DFT results

When a neutral native bismuth interstitial in Ca2Zn2Bi3 (space group P-1) (calculated in a cell of 28 atoms) is calculated with r2SCAN+rVV10, the density of states within about 0.4 eV of the Fermi level is 0.213 states/eV per atom.
When Nb5CuO6 (space group P4/mmm) (distant pair) is calculated with vdW-DF3-opt1, the density of states within about 0.4 eV of the Fermi level is 0.327 states/eV per atom.